Simulation summary

compound & case & method & remark & charge state stable throughout the band gap of amorphous InGaZnO$_4$ [e] \\
\hline
germanium on the gallium site near the interface of a-SiO$_2$ on a-InGaZnO$_4$ & d$_{int}$ = 2.5 Å (in a-InGaZnO$_4$, from interface #1) & TASK & one site in one model; shallow levels aren't counted & 1 \\
interstitial H near the interface of amorphous Al2O3 on amorphous InGaZnO4 & 2.2 Å into the amorphous InGaZnO4 from interface 2, bonded to 1 O at charge +1, bonded to 1 In at charge -1 & HISS & one site in one model; shallow levels aren't counted & 1 \\
H_i near the a-HfO$_2$/a-InGaZnO$_4$ interface & depth of 1.0 Å in amorphous InGaZnO$_4$ from interface 2, 1 O neighbor(s) in charge state +1, 1 Hf and 1 In neighbor(s) in charge state -1 & HISS & one site in one model; shallow levels aren't counted & 1 \\